PBE+D3(BJ) run on NbMoSe3Te (P3m1), ε_biax = -0.8% in the (0001) plane finished: out-of-plane strain ε⊥ for the (0001) orientation = 0.354 %
rev-vdW-DF2 run on ScGe2SbS5 (P3m1), ε_biax = -1% in the (0001) plane finished: out-of-plane strain ε⊥ for the (0001) orientation = 0.708 %